Calculated properties

| formula | symmetry | system | theory | calculated minimum direct band gap [eV] | experiment |
|---|---|---|---|---|---|
| MgTlO6I | P312 | - | HSE | 2.285 | - |
| monoclinic USbAsO₆ | No. 8 | - | HSE06+D3(BJ) | 2.860 | - |
| trigonal NiNaO₆I | No. 149 | - | HISS | 4.124 | - |
| rhombohedral BiInCs₂I₆ | No. 148 | (101̄0) face, 7.7 Å film | HSE | 2.206 | - |
| KAgSe | P4/nmm | (100) surface, 4.4 Å film | HSE | 1.332 | - |
| MgZn2SSe2 | Imm2 | - | GGA-PBEsol | 1.688 | - |
| rhombohedral Bi₂S₂Te | No. 160 | nanosheet, 2 layers | evGW0@PBEsol | 0.959 | - |
| rutile tin dioxide | - | (101) face, 13.3 Å film | HSEsol | 2.248 | bulk SnO2 (P42/mnm): band gap 3.6 eV (bulk) |
| trigonal calcium nitride (Ca₃N₂) | No. 164 | (112̄0) face, 7.7 Å film | r²SCAN | 0.983 | bulk Ca3N2 (α, anti-bixbyite, Ia-3): band gap 1.55 eV |
| monoclinic Y₂MgTe₄ | No. 12 | (001) face, 13.1 Å film | HSE | 0.710 | - |
| monoclinic PtZnLa₂O₆ | No. 14 | (010) face, 11.4 Å film | HISS | 2.653 | - |
| monoclinic Ga₂CdGeO₆ | No. 15 | (001) face, 7.9 Å film | HSE | 2.710 | - |